(110) face of silicon in which every outermost atom carries one hydrogen atom, reaction Si-H* + aniline → Si-NHPh* + H2, 1.25 nm² supercell / ωB97M-V//r²SCAN+rVV10 (remark: r2SCAN+rVV10 missed its lab check on barriers) / activation barrier from the adsorbed state 2.44 eV / transition-state level, with the zero of energy at the separated reactants 1.86 eV
amorphous SiO$_{2}$ (4.1 OH/nm²), etch step (*O)2SiF2 + HF(g) + HF(g) → (*O)SiF3 + *OH + HF(g) (HF breaking the Si-O back bond, with a second HF as the proton's relay), initial first coordination shell of one Si: F at 1.58, 1.58 Å and O at 1.59, 1.61 Å, in-plane cell area 1.45 nm² / rev-vdW-DF2//r²SCAN+rVV10 (remark: r2SCAN+rVV10 missed its lab check on barriers; one patch of a glass that a learned potential made; one site of one small amorphous model; the reference surface relaxed to a lower form; the surface is metastable, as it has a lower form) / activation energy from the adsorbed state 0.87 eV / relative energy of the transition state, with the separated reactants as zero -0.18 eV / reverse activation barrier relative to the adsorbed products 0.72 eV
chlorine-terminated Si(001)-2×1 surface, in-plane strain −1.5% (positive = tensile), reaction Ge (second layer) + Si (top layer) → Ge (top layer) + Si (second layer) (direct exchange between the top two layers; the two bonded atoms swap places directly, with no adatom or vacancy to help), 2.29 nm² surface cell / r²SCAN+rVV10 (remark: not checked against measurements) / activation energy barrier (E$_{a}$) 3.54 eV / activation energy for the back reaction 3.20 eV